We ran optB88-vdW on C$_{10}$H$_{18}$Br$_2$N$_4$S$_2$Sn [P$\bar{1}$, no. 2] and found that its calculated minimum vertical band gap is 3.461 eV.
When NbIrCuAl [P$\bar{4}$3m, no. 215] is calculated with BEEF-vdW, the mean atomic volume is 15.3 Å³/atom.
When BaCoSn$_3$ [I4mm, no. 107] is calculated with SevenNet-l3i5 (machine-learned potential), the lowest zone-center optical phonon frequency (negative if imaginary) is 61.31 cm⁻¹.
When Ta$_2$WMo$_6$ [C2/m, no. 12] (+2% uniaxial strain along [001]) is calculated with DFT-r2SCAN, the N(E) within ~0.2 eV of E$_F$ is 0.460 states/eV per atom, the elastic strain energy is 5.916 meV atom⁻¹ and the uniaxial stress (tension positive) is 5.921 GPa.
We ran r2SCAN+D3(BJ) on C$_4$H$_4$TlI$_3$N$_2$ [P$\bar{1}$, no. 2] (+1.5% uniaxial strain along [010]) and found that its unit cell dimension a is 7.393 Å, its length of lattice vector b is 9.648 Å, its lattice parameter c is 9.625 Å, its density is 3.776 g/cc, its average nearest-neighbor distance is 1.571 Å and its min. N–1NN distance is 1.330 Å.
We ran r2SCAN+D3(BJ) on C$_{12}$H$_{12}$N$_2$Te$_2$ [P$\bar{1}$, no. 2] (at 4 GPa) and found that its electron effective mass m* is 0.81 m0.
We ran MS-PBEl on ZrScTi$_2$V$_2$Ru$_2$ [P$\bar{4}$m2, no. 115] and found that its net magnetization is 0.00 μB/atom.
We ran rev-vdW-DF2 on MoPt$_2$Te$_6$ [C2/m, no. 12] and found that its net magnetization is 0.12 μB/atom.
When BaLaFe2O5 [P4/mmm] is calculated with HLE17, the N(E) within ~0.2 eV of E$_F$ is 0.183 states/eV per atom, the near-E$_F$ spin polarization is -53.58 % and the highest spin moment of any atom is 3.764 μ_B.
We ran PET-OMat-S (machine-learned potential) on MnCo$_2$In [Fm$\bar{3}$m, no. 225] and found that its formation enthalpy is 0.04 eV/atom.
We ran mBJ on ZrTiGe$_2$O$_8$ [I$\bar{4}$, no. 82] and found that its calculated electronic band gap is 3.69 eV.
When RbKP$_6$ [I422, no. 97] is calculated with DFT-PBEsol, the mean atomic volume is 30.6 Å³/atom.